First-principles data

(010)-oriented Mo$_2$WNb surface (Cmm2), 6.8 Å film by r²SCAN+rVV10 => γ$_{surf}$ 3.4 J/m2
SiGe2N4 (P21/m), (010) surface, 7.6 Å film by optB88-vdW (remark: doubtful: it includes the strain energy of another functional's geometry) => γ$_{surf}$ 2.4 J/m2
(10$\bar{1}$0)-oriented Sn$_2$AuLi surface (P$\bar{3}$m1), 3.8 Å film by r2SCAN (remark: doubtful: it includes the strain energy of another functional's geometry) => γ$_{surf}$ 0.6 J/m2
CdZnTe2 (P3m1), (11-20) surface, 4.5 Å film by PBE => γ$_{surf}$ 0.1 J/m2
(0001)-oriented IrRu$_2$ surface (P$\bar{3}$m1), 6.6 Å film by PBEsol => γ$_{surf}$ 3.0 J/m2
(100)-oriented Fe$_2$BaPAs surface (I4mm), 5.7 Å film by revPBE (remark: doubtful: it includes the strain energy of another functional's geometry) => γ$_{surf}$ 1.3 J/m2
AuCuSn2 (P-3m1), (11-20) surface, 4.3 Å film by PBE => γ$_{surf}$ 0.6 J/m2
WC-type TaC (P-6m2), (11-20) surface, 6.0 Å film by r²SCAN+SOC (remark: doubtful: it includes the strain energy of another functional's geometry) => γ$_{surf}$ 2.7 J/m2 [experiment: TaC (phase not stated): mean surface energy = 1.29 J/m² (1373 K)]
(001)-oriented Sn$_4$Pd surface (Ccce), 13.1 Å film by PET-OMat-S (machine-learned potential) => γ$_{surf}$ 0.6 J/m2
(001)-oriented B20 CoGe surface, 13.9 Å film by optB86b-vdW (remark: doubtful: it includes the strain energy of another functional's geometry) => γ$_{surf}$ 1.6 J/m2
(100)-oriented WAs$_2$ surface (C2/m), 12.0 Å film by PBE => γ$_{surf}$ 1.1 J/m2
(11$\bar{2}$0)-oriented GaInPAs surface (R3m), 4.1 Å film by PBE (remark: doubtful: it includes the strain energy of another functional's geometry) => γ$_{surf}$ 0.4 J/m2
(111)-oriented Au surface (Fm$\bar{3}$m), 14.2 Å film by PBEsol+D3(BJ) => γ$_{surf}$ 1.8 J/m2 [experiment: Au (Fm-3m): mean surface energy = 1.4 J/m² (solid-vapor)]
(0001)-oriented GaAlO$_3$ surface (R$\bar{3}$), 13.3 Å film by SevenNet-0 (machine-learned potential) => γ$_{surf}$ 0.9 J/m2
L11 NiCu (R-3m), (10-10) surface, 5.7 Å film by PBEsol => γ$_{surf}$ 2.3 J/m2
(110)-oriented zincblende CdO surface, 7.3 Å film by RPBE+D3 (remark: doubtful: it includes the strain energy of another functional's geometry) => γ$_{surf}$ 0.9 J/m2 [experiment: CdO (Fm-3m): mean surface energy = 0.5 J/m² (rough surface enthalpy from heat of dissolution of powder, heat of solution calorimetry)]